Q: What does MACE-MPA-0 (machine-learned potential) give for Nb substituting for La in orthorhombic LaGaO3 (space group Pnma) (1 in 8)?
A: The substitution energy E_sub is 5.00 eV.

Task: estimate the hybrid DFT (HSE06) result for substitutional Ni on the Ti site (NiTi) in α-TiAu (1 of 16 replaced).
Answer: substitution energy E_sub 1.66 eV

Task: estimate the PET-OMat-S (machine-learned potential) result for Mo substituting for Ta (site 2 of 3) in Ti3Ta3V2C4 (space group P3m1) (1 in 12).
Answer: substitution energy E_sub 1.11 eV

Task: estimate the DFT (r2SCAN) result for Zr substituting for Hf (site 1 of 3) in Hf5N4 (space group R-3m) (1 in 20) (remark: doubtful).
Answer: substitution energy E_sub -0.14 eV

Task: estimate the DFT (r2SCAN) result for substitutional Sb on the Si site (SbSi) in silicon(IV) oxide (SiO2) (space group #182) (1 of 12 replaced) (remark: doubtful).
Answer: substitution energy E_sub 6.91 eV

Q: What does DFT (r2SCAN) give for substitutional Bi on the vanadium site (Bi_V) in Sr3HfV2O9 (space group #164) (1 of 4 replaced)?
A: The substitution energy E_sub is 5.92 eV.

Q: What does vdW-DF2 give for Si substituting for P (next to 4 Al) in InGaAl2P4 (space group P2221) (1 in 16) (remark: doubtful: it includes the strain energy of another functional's geometry)?
A: The substitution energy E_sub is 2.40 eV.

Q: What does DFT (r2SCAN) give for substitutional Re on the Mo site (ReMo) (14-fold site) in Ta2Mo3 (space group #139) (1 of 15 replaced)?
A: The substitution energy E_sub is -0.48 eV.

Q: What does r2SCAN+D3(BJ)+SOC give for substitutional Si on the As site (SiAs) (site 1 of 2) in B5N3As2 (space group #8) (1 of 6 replaced) (remark: doubtful: it includes the strain energy of another functional's geometry)?
A: The substitution energy E_sub is -0.59 eV.

Task: estimate the PET-OMAD-S (machine-learned potential) result for substitutional Ti on the Hf site (TiHf) (site 2 of 2) in Hf2TaSnS8 (space group #156) (1 of 8 replaced) (remark: doubtful: it includes the strain energy of another functional's geometry).
Answer: substitution energy E_sub 0.83 eV

Q: What does TM give for substitutional Ru on the As site (RuAs) (6-fold site) in diarsenic triselenide (As2Se3) (space group #12) (1 of 12 replaced) (remark: doubtful: it includes the strain energy of another functional's geometry)?
A: The substitution energy E_sub is -0.10 eV.

Task: estimate the AM05 result for Bi substituting for Cd in CdSe (space group Fm-3m) (1 in 16) (remark: doubtful: it includes the strain energy of another functional's geometry).
Answer: substitution energy E_sub -0.29 eV